{"formula": "TiMo4In", "sg": "F-43m", "xc": "MS-B86bl", "V/N [A^3/atom]": 17.2}
{"formula": "WP₂", "sg": "Cmc2₁, orthorhombic", "case": "+2.4% shear strain between [100] and [001]", "xc": "TM", "DOS within ~0.2 eV of EF [states/eV per atom]": 0.181}
{"formula": "Cu₄SiGeTe₆", "sg": "Cm, monoclinic", "xc": "DFT (r2SCAN)", "unit-cell parameter a [Å]": 7.289, "unit-cell parameter b [Å]": 12.57, "unit-cell parameter c [Å]": 7.288, "density [g cm⁻³]": 5.867, "⟨dNN⟩ [Å]": 2.548, "angle β between the conventional lattice vectors a and c [°]": 108.3}
{"formula": "B2Al3N3P2", "sg": "R3m", "xc": "SevenNet-0 (machine-learned potential)", "formation energy [eV/atom]": -0.56}
{"formula": "Li₂SrS₂", "sg": "I4₁/amd, tetragonal", "xc": "DFT (r2SCAN)", "V/N [A^3/atom]": 22.8}
{"formula": "RhCoCl₆", "sg": "R-3, rhombohedral", "xc": "rMS-RPBEl", "DOS within ~0.2 eV of EF [states/eV per atom]": 0.758, "electron spin polarization in an energy window around EF [%]": -36.62, "maximum site-projected spin moment [Bohr magnetons]": 2.609}
{"formula": "Pd₅Pt₆Si", "sg": "Cmmm, orthorhombic", "xc": "DFT (r2SCAN)", "formation energy [eV/atom]": -0.16}
{"formula": "NbPt3", "sg": "Pm-3m", "xc": "DFT-PBEsol", "DOS within ~0.2 eV of EF [states/eV per atom]": 1.341, "Fermi velocity averaged over the Fermi surface [10⁵ m/s]": 2.549}
{"formula": "Zn₅MgS₄Te₂", "sg": "R3, rhombohedral", "xc": "DFT-PBEsol", "energy at which optical absorption first reaches 10 per micrometre [eV]": 3.087, "spectral reflectance at 589 nm [%]": 24.30, "refractive index at 589 nm": 2.942, "extinction coefficient κ (λ = 589 nm)": 0.078, "refractive index at 193 nm": 2.002, "extinction coefficient κ (λ = 193 nm)": 2.184}
{"formula": "AlGaSe₂", "sg": "P-6m2, hexagonal", "xc": "r²SCAN+D3(BJ)", "reciprocal of the direction-averaged inverse hole effective mass [m0]": 0.402, "median ħω of optical transitions [eV]": 5.453}
{"formula": "Cu₅Cr", "sg": "Cmmm, orthorhombic", "xc": "DFT-PBEsol", "formation energy [eV/atom]": 0.18}
{"formula": "Ru₂Y₂O₇", "sg": "Fd-3m, cubic", "case": "-1% biaxial strain in the (001) plane", "xc": "DFT (r2SCAN)", "V/N [A^3/atom]": 11.8}
{"formula": "CuAl₂", "sg": "I4/mmm, tetragonal", "xc": "r²SCAN-L", "formation energy [eV/atom]": -0.08, "expt.": "CuAl2 (θ, I4/mcm): formation enthalpy -40.2 kJ/mol"}
{"formula": "Ta4MgC2As", "sg": "P-6m2", "xc": "DFT (r2SCAN)", "formation energy [eV/atom]": -0.51}
{"formula": "Ga2Si2S7", "sg": "C2/m", "xc": "SevenNet-0 (machine-learned potential)", "formation energy [eV/atom]": -0.42}
{"formula": "WLi₃O₃H₃", "sg": "R3, rhombohedral", "xc": "DFT-PBEsol", "formation energy [eV/atom]": -1.31}
{"formula": "Co₂V₃", "sg": "C2/c, monoclinic", "xc": "DFT-PBEsol", "DOS within ~0.2 eV of EF [states/eV per atom]": 1.276}
{"formula": "Al₂Cr₅CN₂", "sg": "R-3m, rhombohedral", "case": "spins ferromagnetic", "xc": "hybrid DFT (HSE06)", "calculated Eg [eV]": 0.00}
{"formula": "Al₂NiPt₂Ru₃", "sg": "P4/mmm, tetragonal", "xc": "DFT-PBEsol", "DOS within ~0.2 eV of EF [states/eV per atom]": 0.926}
{"formula": "Ir₃MoSc₄", "sg": "I4/mmm, tetragonal", "xc": "hybrid DFT (HSE06)", "remark": "doubtful", "V/N [A^3/atom]": 17.1}
{"formula": "NbSrF₆", "sg": "Fm-3m, cubic", "xc": "DFT (r2SCAN)", "V/N [A^3/atom]": 21.2}
{"formula": "U2Fe3Al", "sg": "P63/mmc", "xc": "optB86b-vdW", "remark": "doubtful: it includes the strain energy of another functional's geometry", "formation energy [eV/atom]": -0.22}
{"formula": "Fe2Mo", "sg": "P63/mmc", "xc": "WC", "remark": "doubtful", "magnetic moment [Bohr magnetons per atom]": 0.40}
{"formula": "Fe₂Y", "sg": "Fd-3m, cubic", "xc": "DFT-PBEsol", "remark": "without LO-TO splitting", "maximum zone-center phonon frequency (no LO-TO splitting) [cm^-1]": 263}
{"formula": "C₁₀H₆O₂", "sg": "P-1, triclinic", "xc": "HSE06+D3", "calculated Eg [eV]": 3.83}
{"formula": "LuInCr2O8", "sg": "P-3m1", "xc": "DFT-PBEsol", "V/N [A^3/atom]": 16.7}
{"formula": "Ru₇Ag", "sg": "Fm-3m, cubic", "xc": "MACE-MPA-0 (machine-learned potential)", "Voigt–Reuss–Hill shear modulus [GPa]": 147.8, "Hill Young's modulus EH [GPa]": 376.6, "elastic modulus C11 [GPa]": 411.6, "elastic modulus C12 [GPa]": 211.1, "elastic modulus C44 [GPa]": 191.7, "Poisson's ratio (Voigt–Reuss–Hill average)": 0.274}
{"formula": "AgNi₇", "sg": "Fm-3m, cubic", "case": "on the lattice of Cu7Ag", "xc": "PBEsol+DMFT", "maximum dynamically screened moment of a d shell in the paramagnetic state [Bohr magnetons]": 0.443, "highest instantaneous on-site magnetic moment of the d electrons [Bohr magnetons]": 1.044, "mass enhancement factor": 2.986}
{"formula": "Co₃Fe", "sg": "Pm-3m, cubic", "case": "on the lattice of TiCo3", "xc": "hybrid DFT (HSE06)", "magnetic moment [Bohr magnetons per atom]": 2.19}
{"formula": "NiPtCoFe₃", "sg": "P4mm, tetragonal", "xc": "DFT (r2SCAN)", "DOS within ~0.2 eV of EF [states/eV per atom]": 0.861, "electron spin polarization in an energy window around EF [%]": -72.41, "maximum site-projected spin moment [Bohr magnetons]": 3.116}
{"formula": "BaSiSe₃", "sg": "C2/m, monoclinic", "xc": "PET-OMat-S (machine-learned potential)", "remark": "without LO-TO splitting", "maximum zone-center phonon frequency (no LO-TO splitting) [cm^-1]": 452}
{"formula": "LaPd2Al2", "sg": "P4/nmm", "xc": "SevenNet-0 (machine-learned potential)", "V/N [A^3/atom]": 20.0}